Simulation summary

Pb2CdSn2S5 (space group R-3m) / PBEsol (remark: doubtful: the gap is so narrow that the bands may be crossed or inverted) / calculated band gap 0.09 eV
Sc3HfSn2C2 (space group P3m1), (11-20) surface, 6.7 Å film / r2SCAN / calculated band gap 0.00 eV